First-principles data

compound, symmetry, theory, result
YIrGe2, Immm, DFT (r2SCAN), number of electrons in occupied 4p states per Ge atom 2.8; band center ε_4p − E_F of occupied Ge states -3.50 eV
KGd2CuMo4O16, C2/c, DFT (r2SCAN), number of electrons in occupied 3d states per Cu atom 9.6; DOS-weighted average of E − E_VBM over occupied Cu 3d states -0.80 eV; number of electrons in occupied 4d states per Mo atom 3.4; DOS-weighted average of E − E_VBM over occupied Mo 4d states -6.27 eV; number of electrons in occupied 2p states per O atom 4.8; DOS-weighted average of E − E_VBM over occupied O 2p states -4.65 eV
Rb4U3PuO12, C2/m, r2SCAN+U, number of electrons in occupied 6d states per Pu atom 1.4; DOS-weighted average of E − E_VBM over occupied Pu 6d states -3.52 eV; number of electrons in occupied 5f states per Pu atom 4.8; DOS-weighted average of E − E_VBM over occupied Pu 5f states -1.65 eV; number of electrons in occupied 2p states per O atom 4.7; DOS-weighted average of E − E_VBM over occupied O 2p states -2.71 eV
Cs2VS3, Cmcm, r2SCAN+rVV10, number of electrons in occupied 5p states per Cs atom 6.0; DOS-weighted average of E − E_VBM over occupied Cs 5p states -8.68 eV; number of electrons in occupied 3d states per V atom 3.7; DOS-weighted average of E − E_VBM over occupied V 3d states -2.23 eV; number of electrons in occupied 3p states per S atom 4.9; DOS-weighted average of E − E_VBM over occupied S 3p states -2.48 eV
Sr3Mg2Au3In, Amm2, DFT (r2SCAN), number of electrons in occupied 5d states per Au atom 9.8; band center ε_5d − E_F of occupied Au states -4.78 eV; number of electrons in occupied 5s states per In atom 1.7; band center ε_5s − E_F of occupied In states -5.25 eV; number of electrons in occupied 5p states per In atom 3.0; band center ε_5p − E_F of occupied In states -1.93 eV
BaIn6Bi2, P4/mmm, r2SCAN+rVV10, number of electrons in occupied 5p states per Ba atom 6.0; band center ε_5p − E_F of occupied Ba states -14.29 eV; number of electrons in occupied 5s states per In atom 1.3; band center ε_5s − E_F of occupied In states -4.55 eV; number of electrons in occupied 5p states per In atom 1.7; band center ε_5p − E_F of occupied In states -3.67 eV
YbMn4Al8, I4/mmm, DFT (r2SCAN), number of electrons in occupied 3p states per Al atom 2.2; band center ε_3p − E_F of occupied Al states -3.54 eV
CaLa3Pd8, R3m, DFT (r2SCAN), number of electrons in occupied 5d states per La atom 2.2; band center ε_5d − E_F of occupied La states -2.75 eV; number of electrons in occupied 4f states per La atom 0.2; band center ε_4f − E_F of occupied La states -2.42 eV; number of electrons in occupied 4d states per Pd atom 9.3; band center ε_4d − E_F of occupied Pd states -3.06 eV
Rb2InMoF6, Fm-3m, r2SCAN+U, number of electrons in occupied 4p states per Rb atom 6.0; DOS-weighted average of E − E_VBM over occupied Rb 4p states -10.80 eV; number of electrons in occupied 5s states per In atom 1.8; DOS-weighted average of E − E_VBM over occupied In 5s states -1.35 eV; number of electrons in occupied 5p states per In atom 0.5; DOS-weighted average of E − E_VBM over occupied In 5p states -5.37 eV
ScTiCu4ZnGa, P4/mmm, DFT (r2SCAN), number of electrons in occupied 3d states per Zn atom 10; band center ε_3d − E_F of occupied Zn states -7.34 eV; number of electrons in occupied 4s states per Ga atom 1.3; band center ε_4s − E_F of occupied Ga states -7.02 eV; number of electrons in occupied 4p states per Ga atom 3.0; band center ε_4p − E_F of occupied Ga states -3.08 eV
La2CoAgGa, P2_1/m, DFT (r2SCAN), number of electrons in occupied 5d states per La atom 2.2; band center ε_5d − E_F of occupied La states -1.83 eV; number of electrons in occupied 4f states per La atom 0.2; band center ε_4f − E_F of occupied La states -1.46 eV; number of electrons in occupied 3d states per Co atom 7.8; band center ε_3d − E_F of occupied Co states -2.10 eV
In2CrGeSe6, C2/c, r2SCAN+rVV10, number of electrons in occupied 5s states per In atom 1.0; DOS-weighted average of E − E_VBM over occupied In 5s states -6.56 eV; number of electrons in occupied 5p states per In atom 1.6; number of electrons in occupied 3d states per Cr atom 4.7; DOS-weighted average of E − E_VBM over occupied Cr 3d states -2.59 eV; number of electrons in occupied 4s states per Ge atom 1.6